Calculated properties

r2SCAN predicts that tetragonal CoVBaAs2 (space group P4/nmm) has a maximum magnetic moment on an individual atom of 1.49 μ_B, a magnetic polarization J of 0.00 T, an absolute value of the spin polarization at EF of 0.0 % and a min(E_non-FM) − EFM of -57 meV per magnetic atom. r2SCAN gives hexagonal Co10YCa (space group P6/mmm) a maximum magnetic moment on an individual atom of 1.96 μ_B, a magnetic polarization J of 1.16 T and an absolute value of the spin polarization at EF of 71 %. r2SCAN+U predicts that orthorhombic CrMnAgO4 (space group Imma) has a maximum magnetic moment on an individual atom of 2.92 μ_B, a magnetic polarization J of 0.88 T and a min(E_non-FM) − EFM of 18 meV per magnetic atom. r2SCAN gives rhombohedral FeMnO3 (space group R3) a maximum magnetic moment on an individual atom of 3.89 μ_B, a magnetic polarization J of 0.24 T and a min(E_non-FM) − EFM of -199 meV per magnetic atom. r2SCAN+U+rVV10 gives orthorhombic V2O3F (space group Pca21) a maximum magnetic moment on an individual atom of 1.41 μ_B, a magnetic polarization J of 0.54 T and a min(E_non-FM) − EFM of 9 meV per magnetic atom. r2SCAN+rVV10 gives monoclinic TcTiBaRaO6 (space group Cm) a maximum magnetic moment on an individual atom of 1.49 μ_B, a magnetic polarization J of 0.00 T and a min(E_non-FM) − EFM of -387 meV per magnetic atom. r2SCAN+rVV10 gives cubic CrSCl (chromium sulfide chloride) (space group F-43m) a maximum magnetic moment on an individual atom of 2.79 μ_B, a magnetic polarization J of 0.00 T and a min(E_non-FM) − EFM of -3 meV per magnetic atom. PBE gives cubic FeKO3 (space group Fd-3m) a maximum magnetic moment on an individual atom of 2.07 μ_B, a magnetic polarization J of 0.56 T, an absolute value of the spin polarization at EF of 100 % and a min(E_non-FM) − EFM of 14 meV per magnetic atom. r2SCAN gives cubic WYBa2O6 (space group Fm-3m) (remark: the magnetic order is undecided) a maximum magnetic moment on an individual atom of 0.25 μ_B, a magnetic polarization J of 0.00 T, an absolute value of the spin polarization at EF of 0.0 % and a min(E_non-FM) − EFM of -10 meV per magnetic atom. r2SCAN+U gives SrNiO2 (space group Fd-3m) a maximum magnetic moment on an individual atom of 1.71 μ_B and a magnetic polarization J of 0.47 T. r2SCAN+U predicts that Nd4Ni4O11 (space group P-1) (remark: 4f moments left out) has a maximum magnetic moment on an individual atom of 1.49 μ_B, a magnetic polarization J of 0.21 T, an absolute value of the spin polarization at EF of 100 % and a min(E_non-FM) − EFM of 44 meV per magnetic atom. PBEsol gives tetragonal V4CoTe4 (space group I4/m) (remark: the magnetic order is undecided) a maximum magnetic moment on an individual atom of 0.43 μ_B, a magnetic polarization J of 0.04 T, an absolute value of the spin polarization at EF of 22 % and a min(E_non-FM) − EFM of 1 meV per magnetic atom. r2SCAN predicts that tetragonal Pd2NpGe2 (space group P4/nmm) has a maximum magnetic moment on an individual atom of 3.85 μ_B. PBE gives LaGd2FeC (space group Pnma) a maximum magnetic moment on an individual atom of 6.94 μ_B, a magnetic polarization J of 1.47 T and an absolute value of the spin polarization at EF of 25 %. r2SCAN gives triclinic MnLi2F4 (space group P1) (remark: the magnetic order is undecided) a maximum magnetic moment on an individual atom of 4.15 μ_B, a magnetic polarization J of 0.39 T and a min(E_non-FM) − EFM of -11 meV per magnetic atom. r2SCAN gives orthorhombic UEuO3 (space group Pnma) a maximum magnetic moment on an individual atom of 6.65 μ_B, a magnetic polarization J of 1.33 T and a min(E_non-FM) − EFM of 9 meV per magnetic atom. r2SCAN+rVV10 predicts that rhombohedral TcNa2Cl6 (space group R-3) has a maximum magnetic moment on an individual atom of 2.08 μ_B, a magnetic polarization J of 0.00 T and a min(E_non-FM) − EFM of -5.5 meV per magnetic atom. r2SCAN+U predicts that SrFe2O4 (space group P-1) has a maximum magnetic moment on an individual atom of 4.01 μ_B, a magnetic polarization J of 0.00 T and a min(E_non-FM) − EFM of -1 meV per magnetic atom. r2SCAN+U gives orthorhombic Ti2MnO4 (space group Cmcm) a maximum magnetic moment on an individual atom of 4.26 μ_B, a magnetic polarization J of 0.00 T and a min(E_non-FM) − EFM of -35 meV per magnetic atom. r2SCAN+U gives monoclinic Tc2MoBa3O9 (space group C2/m) a maximum magnetic moment on an individual atom of 1.49 μ_B and a magnetic polarization J of 0.00 T. r2SCAN predicts that monoclinic Cr2FeRbO8 (space group C2/m) has a maximum magnetic moment on an individual atom of 3.84 μ_B, a magnetic polarization J of 0.00 T and a min(E_non-FM) − EFM of -17 meV per magnetic atom. r2SCAN gives orthorhombic NiCo3GdB4 (space group Pmn21) a maximum magnetic moment on an individual atom of 7.00 μ_B, a magnetic polarization J of 0.00 T, an absolute value of the spin polarization at EF of 0.0 % and a min(E_non-FM) − EFM of -22 meV per magnetic atom. r2SCAN predicts that trigonal CrMn3AgSe5 (space group P3m1) has a maximum magnetic moment on an individual atom of 4.21 μ_B, a magnetic polarization J of 0.00 T and a min(E_non-FM) − EFM of -88 meV per magnetic atom. r2SCAN+U gives rhombohedral MnSr4O5 (space group R-3m) (remark: the magnetic order is undecided) a maximum magnetic moment on an individual atom of 4.41 μ_B, a magnetic polarization J of 0.37 T and a min(E_non-FM) − EFM of 0.0 meV per magnetic atom.